DFT results

| Formula | Symmetry | Method | Remark | Mean electron mass [electron masses] |
|---|---|---|---|---|
| HfSSe | C2/m | LDA | doubtful | 0.44 |